First-principles data

r²SCAN gives V_O with added F near the a-HfO2/a-InGaZn4O7 interface (0.6 Å into the a-InGaZn4O7 from interface 1) (remark: one site in one model; a nearby site is lower; a lower state of another sort isn't counted; includes a wider rearrangement of the stack; a lower structure may be missing; not checked against measurements) a binding energy (positive if bound) relative to interstitial F 6.1 Å into the amorphous InGaZn4O7 (Fermi level at the VBM of amorphous InGaZn4O7) of 1.84 eV, a binding energy (positive if bound) relative to interstitial F 6.1 Å into the amorphous InGaZn4O7 (Fermi level at mid-gap of amorphous InGaZn4O7) of 1.84 eV and a binding energy (positive if bound) relative to interstitial F 6.1 Å into the amorphous InGaZn4O7 (Fermi level at the CBM of amorphous InGaZn4O7) of 1.84 eV.